DFT results

| Compound | System | Theory | Remark | Relative energy of the upright or heaped isomer with respect to the flat-lying isomer [eV] |
|---|---|---|---|---|
| 3-atom Al nanocluster on a bare rutile TiO2(110) support | unreacted with the surface | r2SCAN+rVV10 | this method missed its lab check; an atom lies within the surface; the lowest form lies wholly beneath the top layer; the two forms lie at unlike depths, so it's no preference of shape; depends on the slab's thickness | 2.87 |
| a 2-atom Mn cluster on Ru(0001), with a full layer of H in fcc hollows | unreacted with the surface | RPBE | the same calculation in r2SCAN+rVV10 missed its lab check; rests on an intact structure that is metastable against reacting with the surface | 1.14 |
| Mn4 on S-deficient monolayer MoS2 (freestanding, one S vacancy per 16 top S sites) | unreacted with the surface | DFT-PBEsol | the same calculation in r2SCAN+rVV10 missed its lab check; its magnetic state differs between methods; the flat form isn't level | -0.53 |
| cluster of 4 Fe atoms on the clean β-Si3N4(0001) surface | unreacted with the surface | DFT-PBEsol | the same calculation in r2SCAN+rVV10 missed its lab check; an atom lies within the surface; the surface is metastable, as it has a lower form | -0.44 |
| 4-atom rhenium nucleus on the clean distorted cubic TaN(100) surface | unreacted with the surface | DFT-PBEsol | the same calculation in r2SCAN+rVV10 missed its lab check; rests on an intact structure that is metastable against reacting with the surface; a soft, vacancy-free slab, unlike the real crystal | 0.93 |
| TaC(100)-supported Zn_2 cluster (bare support) | unreacted with the surface | DFT-PBEsol | the same calculation in r2SCAN+rVV10 missed its lab check | 1.00 |
| 6-atom Mn cluster on the Ag(111) surface | unreacted with the surface | RPBE | the same calculation in r2SCAN+rVV10 missed its lab check | -0.02 |
| supported Re5 cluster on the bare (10-10) facet of ZnO in the wurtzite (B4) structure | unreacted with the surface | rev-vdW-DF2 | the same calculation in r2SCAN+rVV10 missed its lab check; rests on an intact structure that is metastable against reacting with the surface; the flat form isn't level | -1.51 |
| cluster of 6 gold atoms on a silanized, (101)-oriented α-cristobalite SiO2 substrate with 2.4 trimethylsilyloxy and 2.4 OH groups per square nanometre | unreacted with the surface | rev-vdW-DF2 | the same calculation in r2SCAN+rVV10 missed its lab check; may include a change of the surface itself; an atom lies within the surface; the flat form may be barely stable, or a saddle; the flat form isn't level | -0.60 |
| 1T-HfS2-monolayer-supported In2 cluster | unreacted with the surface | DFT-PBEsol | the same calculation in r2SCAN+rVV10 missed its lab check | 1.29 |
| TiN(100)-supported Zn_5 cluster (bare support) | unreacted with the surface | RPBE | the same calculation in r2SCAN+rVV10 missed its lab check; a larger cell may hold a lower, longer shape | 0.04 |
| 1T-SnS2-monolayer-supported Sn2 cluster | unreacted with the surface | rev-vdW-DF2 | the same calculation in r2SCAN+rVV10 missed its lab check | 1.51 |
| iron cluster (n = 4) on a monolayer MoSe2 support | unreacted with the surface | r2SCAN+rVV10 | this method missed its lab check; rests on an intact structure that is metastable against reacting with the surface; the flat form isn't level | -0.38 |
| 6-atom Sn cluster on the Rh(111) surface | unreacted with the surface | DFT-PBEsol | the same calculation in r2SCAN+rVV10 missed its lab check; a larger cell may hold a lower, longer shape | 1.79 |
| Sb 5-mer on clean Ge(100) reconstructed p(2×2) with buckled dimers | unreacted with the surface | DFT-PBEsol | the same calculation in r2SCAN+rVV10 missed its lab check; may include a change of the surface itself | 0.15 |
| ZrN(100)-supported Sn_5 cluster (bare support) | unreacted with the surface | r2SCAN+rVV10 | this method missed its lab check | 0.59 |
| a 5-atom Re cluster on Mo(110) | unreacted with the surface | RPBE | the same calculation in r2SCAN+rVV10 missed its lab check | 0.73 |
| 6-atom Mn cluster on bare CoSi2(111), ending in a Si-Co-Si trilayer | unreacted with the surface | RPBE | the same calculation in r2SCAN+rVV10 missed its lab check; a larger cell may hold a lower, longer shape; the flat form isn't level | 0.49 |
| a 3-atom Sb cluster on hydroxylated monoclinic HfO2(-111), with 2.3 terminal OH and 2.3 bridging OH per nm² | unreacted with the surface | rev-vdW-DF2 | the same calculation in r2SCAN+rVV10 missed its lab check | 0.02 |
| InP(110)-supported Mn_4 cluster (bare support) | unreacted with the surface | rev-vdW-DF2 | the same calculation in r2SCAN+rVV10 missed its lab check; may include a change of the surface itself; an atom lies within the surface; rests on an intact structure that is metastable against reacting with the surface; its magnetic state differs between methods; the flat form isn't level | -0.34 |
| RuAl(110)-supported Au_5 cluster (bare support) | unreacted with the surface | RPBE | the same calculation in r2SCAN+rVV10 missed its lab check | 0.16 |
| cluster of 4 Mg atoms on the clean β-Mo2N(001) surface | unreacted with the surface | RPBE | the same calculation in r2SCAN+rVV10 missed its lab check; a larger cell may hold a lower, longer shape; the heaped form may be barely stable, or a saddle | 1.53 |
| a 5-atom Sn cluster on bare GaAs(110) | unreacted with the surface | DFT-PBEsol | the same calculation in r2SCAN+rVV10 missed its lab check; the flat form isn't level | 0.18 |
| 6-atom Zn cluster on the Al(111) surface | unreacted with the surface | RPBE | the same calculation in r2SCAN+rVV10 missed its lab check; a larger cell may hold a lower, longer shape | 0.14 |